Computed values

r²SCAN gives a (101) slab of strontium germanide Sr₅Ge₃ (space group I4/mcm) (terminated by half a layer of Sr, with Sr and Ge beneath) an outward relaxation of surface Sr atoms relative to the slab center of 0.12 angstrom.